{"formula": "oxygen on a monolayer of Mg on Pb on Mg(0001) at +8% strain", "xc": "PET-MAD (a learned potential)", "O adsorption energy at 1/4 ML [eV]": -5.34, "O adsorption energy from 1/4 to 1/2 ML [eV]": -5.61, "O adsorption energy from 1/2 to 1 ML [eV]": -5.94, "upright O vibration at 1/4 ML [cm⁻¹]": 264}
{"formula": "O on Ag(111)", "xc": "HSE06 (our DFT code)", "O adsorption energy at 1/4 ML [eV]": 0.204, "O adsorption energy from 1/4 to 1/2 ML [eV]": 1.16, "O adsorption energy from 1/2 to 1 ML [eV]": 2.28, "change in work function at 1/4 ML [eV]": 1.4}
{"formula": "oxygen on a monolayer of W on Re on W(110) at -2% strain", "xc": "PET-MAD (a learned potential)", "O adsorption energy at 1/4 ML [eV]": -5.06, "O adsorption energy from 1/4 to 1/2 ML [eV]": -5.05, "O adsorption energy from 1/2 to 1 ML [eV]": -4.54, "upright O vibration at 1/4 ML [cm⁻¹]": 533}
{"formula": "adsorbed oxygen on a single-layer Be skin on Ni(111) (slab strained by -4.8%)", "xc": "PET-MAD (a learned potential)", "O adsorption energy at 1/4 ML [eV]": -5.18, "O adsorption energy from 1/4 to 1/2 ML [eV]": -5.24, "O adsorption energy from 1/2 to 1 ML [eV]": -3.36, "upright O vibration at 1/4 ML [cm⁻¹]": 506}
{"formula": "O adsorbed on monolayer Pt on Ir/Pd(111) under +0.5% strain", "xc": "BEEF-vdW (Quantum ESPRESSO)", "O adsorption energy at 1/4 ML [eV]": -0.887, "O adsorption energy from 1/4 to 1/2 ML [eV]": -0.529, "O adsorption energy from 1/2 to 1 ML [eV]": 0.191, "upright O vibration at 1/4 ML [cm⁻¹]": 407}
{"formula": "oxygen on a monolayer of Pt on Ir on Pt(111) at -2.2% strain", "xc": "r2SCAN (VASP, free layers: 2, k points: 12, layers: 4)", "O adsorption energy at 1/4 ML [eV]": -0.895, "O adsorption energy from 1/4 to 1/2 ML [eV]": -0.323, "O adsorption energy from 1/2 to 1 ML [eV]": 0.725, "change in work function at 1/4 ML [eV]": 0.34}
{"formula": "oxygen on the (111) face of aluminum subjected to +2% strain", "xc": "the mean of r2SCAN and BEEF-vdW", "O adsorption energy at 1/4 ML [eV]": -4.50, "O adsorption energy from 1/4 to 1/2 ML [eV]": -4.96, "O adsorption energy from 1/2 to 1 ML [eV]": -5.21, "change in work function at 1/4 ML [eV]": -0.12, "upright O vibration at 1/4 ML [cm⁻¹]": 372, "energy of swapping the top two layers under oxygen [eV/atom]": 0.00}
{"formula": "oxygen on the (110) face of chromium subjected to +3% strain", "xc": "PET-MAD (a learned potential)", "O adsorption energy at 1/4 ML [eV]": -5.63, "O adsorption energy from 1/4 to 1/2 ML [eV]": -4.88, "O adsorption energy from 1/2 to 1 ML [eV]": -4.16, "upright O vibration at 1/4 ML [cm⁻¹]": 507}
{"formula": "oxygen on Hf(0001) at +3% strain", "xc": "PET-MAD (a learned potential)", "O adsorption energy at 1/4 ML [eV]": -7.51, "O adsorption energy from 1/4 to 1/2 ML [eV]": -7.06, "O adsorption energy from 1/2 to 1 ML [eV]": -6.54, "upright O vibration at 1/4 ML [cm⁻¹]": 460}
{"formula": "oxygen on the (0001) face of rhenium subjected to +3% strain", "xc": "r2SCAN (VASP, free layers: 2, layers: 6)", "O adsorption energy at 1/4 ML [eV]": -4.04, "O adsorption energy from 1/4 to 1/2 ML [eV]": -3.88, "change in work function at 1/4 ML [eV]": 0.02, "upright O vibration at 1/4 ML [cm⁻¹]": 525}
{"formula": "oxygen on the (0001) face of titanium subjected to +1% strain", "xc": "r2SCAN (our DFT code, free layers: 2, k points: 12, layers: 4)", "O adsorption energy at 1/4 ML [eV]": -6.41, "change in work function at 1/4 ML [eV]": -0.28}
{"formula": "adsorbed oxygen on a single-layer Ru skin on Ir(111) (slab strained by -4%)", "xc": "PET-MAD (a learned potential)", "O adsorption energy at 1/4 ML [eV]": -3.42, "O adsorption energy from 1/4 to 1/2 ML [eV]": -3.26, "O adsorption energy from 1/2 to 1 ML [eV]": -2.01, "upright O vibration at 1/4 ML [cm⁻¹]": 555}
{"formula": "O on Nb(110)", "xc": "HSE06 (our DFT code, free layers: 2, k points: 12, layers: 4, vacuum ang: 17)", "O adsorption energy at 1/4 ML [eV]": -4.92, "O adsorption energy from 1/4 to 1/2 ML [eV]": -4.64, "O adsorption energy from 1/2 to 1 ML [eV]": -3.85, "change in work function at 1/4 ML [eV]": -0.25}
{"formula": "atomic oxygen on the Re monolayer supported on Os(0001)", "xc": "r2SCAN (our DFT code, free layers: 2, k points: 12, layers: 4)", "O adsorption energy at 1/4 ML [eV]": -3.70, "O adsorption energy from 1/4 to 1/2 ML [eV]": -3.59, "O adsorption energy from 1/2 to 1 ML [eV]": -3.33, "upright O vibration at 1/4 ML [cm⁻¹]": 542}
{"formula": "oxygen on the (111) face of platinum subjected to +6% strain", "xc": "PET-MAD (a learned potential)", "O adsorption energy at 1/4 ML [eV]": -2.57, "O adsorption energy from 1/4 to 1/2 ML [eV]": -2.00, "O adsorption energy from 1/2 to 1 ML [eV]": -1.11, "upright O vibration at 1/4 ML [cm⁻¹]": 364}
{"formula": "O adsorbed on monolayer V on Rh/Ir(111) under +1% strain", "xc": "BEEF-vdW (VASP, free layers: 2, layers: 5, spin orbit: False)", "O adsorption energy at 1/4 ML [eV]": -5.59, "change in work function at 1/4 ML [eV]": 0.07}
{"formula": "oxygen on a monolayer of W on Pt on Au(111)", "xc": "PET-MAD (a learned potential)", "O adsorption energy at 1/4 ML [eV]": -5.76, "O adsorption energy from 1/4 to 1/2 ML [eV]": -5.85, "O adsorption energy from 1/2 to 1 ML [eV]": -4.94, "upright O vibration at 1/4 ML [cm⁻¹]": 490}
{"formula": "O on Zn(0001)", "xc": "PET-MAD (a learned potential)", "O adsorption energy at 1/4 ML [eV]": -2.69, "O adsorption energy from 1/4 to 1/2 ML [eV]": -2.00, "O adsorption energy from 1/2 to 1 ML [eV]": 0.751, "upright O vibration at 1/4 ML [cm⁻¹]": 412}
{"formula": "oxygen on a monolayer of Mo on Pt(111) at -2.5% strain", "xc": "PET-MAD (a learned potential)", "O adsorption energy at 1/4 ML [eV]": -4.94, "O adsorption energy from 1/4 to 1/2 ML [eV]": -5.18, "O adsorption energy from 1/2 to 1 ML [eV]": -4.58, "upright O vibration at 1/4 ML [cm⁻¹]": 513}
{"formula": "atomic oxygen on an Al monolayer on Fe/Al(111) at a strain of -4.9%", "xc": "PET-MAD (a learned potential)", "O adsorption energy at 1/4 ML [eV]": -5.49, "O adsorption energy from 1/4 to 1/2 ML [eV]": -5.26, "O adsorption energy from 1/2 to 1 ML [eV]": -5.52, "upright O vibration at 1/4 ML [cm⁻¹]": 427}
{"formula": "O on Cu(111)", "xc": "r2SCAN (VASP, four layers)", "O adsorption energy at 1/4 ML [eV]": -1.71, "O adsorption energy from 1/4 to 1/2 ML [eV]": -0.33, "O adsorption energy from 1/2 to 1 ML [eV]": 1.11, "change in work function at 1/4 ML [eV]": 0.91}
{"formula": "atomic oxygen on an Al monolayer on Zn/Al(111) at a strain of -4.9%", "xc": "PET-MAD (a learned potential)", "O adsorption energy at 1/4 ML [eV]": -5.27, "O adsorption energy from 1/4 to 1/2 ML [eV]": -5.43, "O adsorption energy from 1/2 to 1 ML [eV]": -5.54, "upright O vibration at 1/4 ML [cm⁻¹]": 448}
{"formula": "O adsorbed on monolayer Re on Ir/Pd(111) under -4.9% strain", "xc": "the mean of r2SCAN and BEEF-vdW", "O adsorption energy at 1/4 ML [eV]": -3.07, "O adsorption energy from 1/4 to 1/2 ML [eV]": -2.99, "O adsorption energy from 1/2 to 1 ML [eV]": -2.71, "upright O vibration at 1/4 ML [cm⁻¹]": 569, "energy of swapping the top two layers under oxygen [eV/atom]": 0.62}
{"formula": "adsorbed oxygen on a single-layer Al skin on Ti(0001) (slab strained by -1.4%)", "xc": "r2SCAN (VASP)", "O adsorption energy at 1/4 ML [eV]": -4.75, "O adsorption energy from 1/4 to 1/2 ML [eV]": -4.98, "O adsorption energy from 1/2 to 1 ML [eV]": -5.70, "change in work function at 1/4 ML [eV]": -0.18, "upright O vibration at 1/4 ML [cm⁻¹]": 326}